Calculated properties

We ran r2SCAN on Zr2FePt [Pmma, orthorhombic] and found that its mean atomic volume is 18.5 Å^3/atom. When CuPd2F6 [Pbca] is calculated with r2SCAN, the mean atomic volume is 12.5 Å^3/atom. When Lu4Cu4Mn3FeSc4O20 [Cm, monoclinic] is calculated with r²SCAN+U, the highest magnetic moment on any atom is 3.86 Bohr magnetons, the saturation magnetisation μ_0M_s is 0.00 T and the energy gain of the FM state over the most stable alternative spin configuration is -98 meV per magnetic atom. When LaCuSiTe4 [P-1, triclinic] is calculated with r²SCAN+rVV10, the total magnetic moment per atom is 0.00 μ_B/atom. We ran r2SCAN on Na2MgPb [Cmcm, orthorhombic] and found that its heat of formation is -0.18 eV atom⁻¹. We ran r²SCAN+DMFT at 600 K with a fixed double counting on CuV2Se4 [Fd-3m, cubic] (double counting: fixed, bands: r2scan, kelvin: 600) and found that its magnetic-ion character at the poorer band edge in DMFT, set to 0 if gapless or if a wide band determines the gap is 0.00 %. When the LTT La2NiO4 (1 1 1) surface is calculated with r²SCAN+U, the γ_surf is 1.07 J/m². When BaMnNi3ZnInGeAs [P4/nmm] is calculated with r2SCAN, the calculated band gap is 0.00 eV. We ran r2SCAN on Mn2Ni2SiAs [P-6] and found that its highest magnetic moment on any atom is 3.58 Bohr magnetons, its saturation magnetisation μ_0M_s is 0.00 T, its Fermi-level spin polarization magnitude is 0.00 % and its energy gain of the FM state over the most stable alternative spin configuration is -9 meV per magnetic atom. When Cr3Ni2C [P4132] is calculated with r2SCAN, the mean atomic volume is 10.8 Å^3/atom. When NbV2O3 [P4/mmm, tetragonal] is calculated with r2SCAN, the density ρ is 6.10 g/cm³, the energy above the convex hull of competing phases is 71 meV per atom, the atomisation energy per atom is 6.23 eV atom⁻¹ and the electronic DOS g(EF) is 0.60 per eV per atom. When TaV4N5 [P-6m2, hexagonal] is calculated with r2SCAN, the calculated band gap is 0.00 eV. When Ti2TcIr [Fm-3m, cubic] is calculated with r2SCAN, the heat of formation is -0.94 eV atom⁻¹. When Fe2Al2Si3 [Pc] is calculated with r2SCAN, the density ρ is 4.44 g/cm³, the energy above the convex hull of competing phases is 114 meV per atom, the atomisation energy per atom is 4.50 eV atom⁻¹ and the electronic DOS g(EF) is 0.28 per eV per atom. When LiHg2InS4 [I-4] is calculated with r²SCAN+rVV10, the total magnetic moment per atom is 0.00 μ_B/atom. We ran r2SCAN on PtGaAl [R-3m] and found that its energy above the convex hull of competing phases is 5 meV per atom and its atomisation energy per atom is 4.84 eV atom⁻¹. We ran r2SCAN on V3CrRu6Zn2 [P-3m1, trigonal] and found that its density ρ is 9.85 g/cm³, its energy above the convex hull of competing phases is 17 meV per atom, its atomisation energy per atom is 5.12 eV atom⁻¹ and its electronic DOS g(EF) is 0.55 per eV per atom. When Ga2GeTe4 [P1] is calculated with r²SCAN+rVV10, the calculated band gap is 0.81 eV. When Gd3O4 [P-31m, trigonal] is calculated with r2SCAN, the total magnetic moment per atom is 0.00 μ_B/atom. We ran HSE06 on MgTiO2 [R3m, rhombohedral] and found that its heat of formation is -2.62 eV atom⁻¹. When Zr4V3CrAs4 [P21/m] is calculated with r2SCAN, the mean atomic volume is 16.8 Å^3/atom. When AgZn2InSe4 [P-3m1] is calculated with r²SCAN+rVV10, the shear modulus G is 18 GPa and the E is 49 GPa. We ran r2SCAN on WCuSi2 [P21/m, monoclinic] and found that its density ρ is 8.79 g/cm³, its energy above the convex hull of competing phases is 309 meV per atom, its atomisation energy per atom is 5.22 eV atom⁻¹ and its electronic DOS g(EF) is 0.45 per eV per atom. When Ti3WN6 [P4/nmm] is calculated with r2SCAN, the mean atomic volume is 11.7 Å^3/atom.